Calculated properties

Compound & System & Theory & Result \\
\hline
clean GaN(0001)-2×2 with Ga adatoms & neutral Sc atom on Ga's site, 1.05 nm² cell & r2SCAN+rVV10 & mean length of the Sc atom's bonds to the host (in an adatom's place) 2.67 Å; mean length of the Sc atom's bonds to the host (in the top atomic layer (a site that bears an adatom)) 2.22 Å; mean length of the Sc atom's bonds to the host (in the top atomic layer (a threefold site)) 2.07 Å; mean length of the Sc atom's bonds to the host (in the third atomic layer) 2.04 Å; mean length of the Sc atom's bonds to the host (in the fifth atomic layer) 2.07 Å \\
clean (11$\bar{2}$0) surface of InN & reaction Sc (adatom) + In (top layer) → Sc (top layer) + In (adatom) (incorporation of an adatom), 1.40 nm² cell & r2SCAN+rVV10 & mean length of the Sc atom's bonds to the host (as an adatom) 2.53 Å; mean length of the Sc atom's bonds to the host (in the top layer) 2.02 Å \\